DFT results

crystal & system & theory & remark & result \\
\hline
C + Hf system (two neutral atoms in free space) & state: lowest found, energy reference: free atoms & scalar-relativistic PBE0 & not checked against measurements; lacks spin-orbit coupling, which matters here & interaction energy (0.8 Å apart) 119.8 eV; interaction energy (0.9 Å apart) 68.82 eV; interaction energy (1 Å apart) 39.19 eV; interaction energy (1.1 Å apart) 21.44 eV; interaction energy (1.2 Å apart) 10.80 eV; interaction energy (1.3 Å apart) 4.312 eV \\
Ir + Hg system (two neutral atoms in free space) & state: lowest found, energy reference: free atoms & scalar-relativistic ωB97M-V & not checked against measurements; lacks spin-orbit coupling, which matters here & interaction energy (1.2 Å apart) 143.5 eV; interaction energy (1.3 Å apart) 93.71 eV; interaction energy (1.4 Å apart) 61.39 eV; interaction energy (1.5 Å apart) 40.30 eV; interaction energy (1.6 Å apart) 26.27 eV; interaction energy (1.8 Å apart) 10.83 eV \\
Rh + La system (two neutral atoms in free space) & state: lowest found, energy reference: free atoms & scalar-relativistic r2SCAN & not checked against measurements & interaction energy (0.35 Å apart) 9251.7 eV; interaction energy (0.4 Å apart) 6414.4 eV; interaction energy (0.45 Å apart) 4624.0 eV; interaction energy (0.5 Å apart) 3408.6 eV; interaction energy (0.6 Å apart) 1902.8 eV; interaction energy (0.7 Å apart) 1095.9 eV \\
F + Cl system (two neutral atoms in free space) & state: lowest found, energy reference: free atoms & scalar-relativistic PBE0 & not checked against measurements & interaction energy (1.4 Å apart) -1.535 eV; interaction energy (1.5 Å apart) -2.379 eV \\
an isolated pair of neutral Cr and La atoms & lowest electronic state found, relative to the separate atoms & scalar-relativistic ωB97M-V & not checked against measurements & interaction energy (1.3 Å apart) 34.73 eV; interaction energy (1.4 Å apart) 21.06 eV; interaction energy (1.5 Å apart) 12.42 eV; interaction energy (1.6 Å apart) 7.020 eV; interaction energy (1.8 Å apart) 1.354 eV; interaction energy (2 Å apart) -0.336 eV \\
Ga + Ge system (two neutral atoms in free space) & state: lowest found, energy reference: free atoms & scalar-relativistic Hartree-Fock & not checked against measurements & interaction energy (0.6 Å apart) 869.2 eV; interaction energy (0.7 Å apart) 508.6 eV; interaction energy (0.8 Å apart) 300.5 eV; interaction energy (0.9 Å apart) 173.3 eV; interaction energy (1 Å apart) 104.3 eV; interaction energy (1.1 Å apart) 65.28 eV \\
Na + Mg system (two neutral atoms in free space) & state: lowest found, energy reference: free atoms & scalar-relativistic r2SCAN & not checked against measurements & interaction energy (0.35 Å apart) 906.5 eV; interaction energy (0.4 Å apart) 645.2 eV; interaction energy (0.45 Å apart) 475.5 eV; interaction energy (0.5 Å apart) 362.9 eV; interaction energy (0.6 Å apart) 234.2 eV; interaction energy (0.7 Å apart) 155.8 eV \\
Tc + Pt system (two neutral atoms in free space) & state: lowest found, energy reference: free atoms & scalar-relativistic LDA & not checked against measurements; lacks spin-orbit coupling, which matters here & interaction energy (1.1 Å apart) 146.5 eV; interaction energy (1.2 Å apart) 87.92 eV; interaction energy (1.3 Å apart) 51.69 eV; interaction energy (1.4 Å apart) 29.34 eV; interaction energy (1.5 Å apart) 15.61 eV; interaction energy (1.6 Å apart) 7.244 eV \\